First-principles data

FrMnSb (P4/nmm), neutral vacancy on the Mn sublattice, 24-atom cell
functional: r²SCAN
net spin moment of the cell: 3 μB
largest spin moment on one atom: 4.390 μB